First-principles data

| Compound | Space group | System | Theory | ΔV/V [%] |
|---|---|---|---|---|
| C40 chromium disilicide | P6$_2$22 | P = 4.5 GPa | r2SCAN | -1.946 |
| HfZrSnO6 | P3m1 | at 5 GPa | PBE | -2.160 |
| Hf4Mo2BN | P-3m1 | at 4 GPa | PBE | -2.232 |
| KLaSn$_2$O$_6$ | P4/mmm | P = 7.5 GPa | PBE | -4.601 |
| Sn$_3$Ge$_3$Si$_2$ | P3m1 | P = 1.5 GPa | PBE | -2.788 |
| LaYAl2O6 | P4/mmm | at 5 GPa | PBE | -2.387 |
| Si5Ge4Sn | R3m | at 1 GPa | r2SCAN | -1.233 |
| HfMoSe5 | I4mm, tetragonal | pressure: 2 GPa | PBEsol | -4.578 |
| Pd$_3$In$_3$Sn$_2$ | R3m | P = 2 GPa | PBE | -3.604 |
| LiZn$_4$PBi$_2$ | P4/mmm | P = 1.5 GPa | PBEsol | -4.184 |
| SrCo$_2$ZrO$_6$ | P4/mmm | P = 3 GPa | PBEsol | -1.316 |
| Al2PAs | P3m1 | at 1 GPa | PBE | -1.297 |
| Hf$_3$Nb$_3$C$_4$ | P3m1 | P = 2.5 GPa | r2SCAN | -1.367 |
| ilmenite-type calcium metastannate | - | P = 12 GPa | PBEsol | -7.647 |
| Pb$_3$ZnS$_4$ | R$\bar{3}$m | P = 6 GPa | PBEsol | -7.423 |
| TeMoO$_6$ | P4/mbm | P = 15 GPa | r2SCAN | -8.092 |
| V$_2$SSe$_2$ | P$\bar{3}$m1 | P = 3 GPa | PBE+D3(BJ) | -22.41 |
| tricalcium tungstate | R$\bar{3}$ | P = 16 GPa | PBEsol | -10.20 |
| Ni$_3$Fe | R$\bar{3}$m | P = 3 GPa | PBEsol | -1.358 |
| CdSnSSe | P4/mmm | P = 1 GPa | PBE | -1.659 |
| TiVSi | R3m | P = 6 GPa | PBEsol | -3.959 |
| SrPbTi$_2$O$_6$ | P4/mmm | P = 3 GPa | r2SCAN | -1.508 |
| AgInOS | P3m1 | P = 1 GPa | PBE | -1.477 |
| Hf3Pt | P63/mmc | at 5 GPa | PBEsol | -3.078 |
| SrSc$_2$PbO$_6$ | P4/mmm | P = 9 GPa | PBEsol | -5.973 |
| 3R-MoSSe | R3m | P = 3 GPa | PBE+D3(BJ) | -4.688 |
| WMoS$_2$Te$_2$ | P$\bar{6}$m2 | P = 2 GPa | PBE+D3(BJ) | -3.356 |
| hcp cobalt metal | P6$_3$/mmc | P = 15 GPa | PBEsol | -5.202 |
| InAlGe | P6$_3$/mmc | P = 2 GPa | PBEsol | -4.540 |
| YLuGa$_2$O$_6$ | I$\bar{4}$2m | P = 2.5 GPa | PBE | -1.406 |
| BaSrOSe | P4/mmm | P = 6 GPa | PBE | -9.637 |
| K$_2$Br$_3$ | R$\bar{3}$c | P = 6 GPa | PBEsol | -24.72 |